Crystal; Symmetry; Functional; Lattice constant a [Å]; Lattice constant b [Å]; Lattice constant c [Å]
ZrCoGa4 intermetallic; Cmcm, #63; PBE; 3.988; 14.97; 6.463